{"formula": "TiNiCuIn (111)", "sg": "F-43m", "case": "Cu-terminated, with Ti beneath", "xc": "r²SCAN", "workfunction [eV]": 4.5}
{"formula": "Ge5AsTe4", "sg": "I4/mmm", "case": "(103) surface, ending in half a plane of Ge over Te and Ge", "xc": "r2SCAN+rVV10", "workfunction [eV]": 4.8}
{"formula": "Y3ZnN", "sg": "Pm-3m", "case": "(100) surface, ending in Y2N over YZn", "xc": "r²SCAN", "workfunction [eV]": 3.1}
{"formula": "hexagonal palladium silicide (10-10)", "case": "Pd-terminated, with Si beneath", "xc": "r²SCAN", "workfunction [eV]": 4.7, "measured": "Pd2Si (P-62m): work function 5.1 eV (approximate mid-value of reported values)"}
{"formula": "MnSn3", "sg": "Cmce", "case": "(100) surface, ending in 2 Sn over Mn", "xc": "r²SCAN", "workfunction [eV]": 4.2}
{"formula": "Ca3GeN", "sg": "Pm-3m", "case": "(110) surface, ending in half a plane of Ca over CaGeN", "xc": "r²SCAN", "workfunction [eV]": 2.3}
{"formula": "NiPd2Zn3 (001)", "sg": "P4/mmm", "case": "Zn-terminated, with Ni beneath", "xc": "r²SCAN", "workfunction [eV]": 3.7}
{"formula": "La3ZnO (101)", "sg": "Imma", "case": "La-terminated, with La2O2 beneath", "xc": "r2SCAN+rVV10", "workfunction [eV]": 2.9}
{"formula": "Sc16O15 (10-11)", "sg": "R-3m", "case": "terminated by half a layer of O, with half a layer of Sc and 3 O beneath", "xc": "r²SCAN", "workfunction [eV]": 2.3}
{"formula": "SrPt4Ag", "sg": "F-43m", "case": "(111) surface, ending in Pt over Sr", "xc": "r²SCAN", "workfunction [eV]": 3.3}
{"formula": "Ba2BiInO6", "sg": "Fm-3m", "case": "(111) surface, ending in half a plane of Bi over BaO3", "xc": "r²SCAN", "workfunction [eV]": 4.7}
{"formula": "Mn3As (010)", "sg": "Cmcm", "case": "Mn-terminated, with As beneath", "xc": "r²SCAN", "workfunction [eV]": 3.6}